Calculations on MeOH adsorbed on fluorinated rutile SnO2(110), with 4.7 terminal F and 4.7 bridging F per nm² (undissociated, 0.78 molecules/nm²) with r2SCAN+rVV10 yield a shortest adsorbate–surface O–Sn distance of 2.25 Å, a length of the shortest O-H···F H-bond, measured from the adsorbate H atom to the acceptor of 1.75 Å, a largest Δd(C-O) on adsorption of 0.029 Å, a largest Δd(O-H) on adsorption of 0.022 Å and a largest Δd(C-H) on adsorption of -0.007 Å.